First-principles data

F/GaAs(110) with 8.9 F atoms nm⁻² adsorbed on the originally clean surface, removal of one surface atom as GaF2(g), cell area 1.35 nm² by HSE06//r2SCAN+rVV10 (remark: not checked against measurements; a rebuilt layer, which a real surface needn't reach; an upper bound) → ΔE_rem (minimum over sites found, any ligands supplied by the surface) 3.51 eV